{"formula": "SiCl2N(C(CH3)(NCH(CH3)2))(CH(CH3)2)/CoSi2(111) (Si-terminated)", "xc": "RPBE//rev-vdW-DF2", "remark": "the same calculation in rev-vdW-DF2 missed its lab check", "formation energy, gas references CH4, NH3, SiH4, HCl and H2 [eV]": 6.97}
{"formula": "MoCl on I-precovered Mo(110) (6.2 I/nm²)", "case": "1.12 nm² cell", "xc": "optB88-vdW//rev-vdW-DF2", "remark": "the same calculation in rev-vdW-DF2 missed its lab check on clean surfaces", "formation energy relative to Mo(s), HCl(g) and H2(g) [eV]": -0.23, "shift in adsorption energy vs. the clean surface (positive if weaker) [eV]": 0.64}
{"formula": "PF2 adsorbed on Al/Co-terminated CoAl(110)", "xc": "optB88-vdW//rev-vdW-DF2", "remark": "the same calculation in rev-vdW-DF2 missed its lab check", "formation energy relative to HF(g), PH3(g) and H2(g) [eV]": -2.90}
{"formula": "Si vacancy near the interface of SiO2 on 4H-SiC(11-20)", "case": "5.3 Å into the 4H-SiC from interface 2, at a site bonded to 4 C, Fermi level at the VBM of 4H-SiC, against Si", "xc": "HSE06", "remark": "one site in one model; not checked against measurements", "formation energy of the -1 charge state [eV]": 9.37, "formation energy of the -2 charge state [eV]": 11.76, "formation energy of the -3 charge state [eV]": 14.61, "formation energy of the -4 charge state [eV]": 17.92}